RPBE run on AlAs2GaIn2N2 in P2 (remark: doubtful: it includes the strain energy of another functional's geometry) finished: mixing energy relative to In3GaN2As2 and Al3GaN2As2 in the Cmm2 structure = 5.305 meV atom⁻¹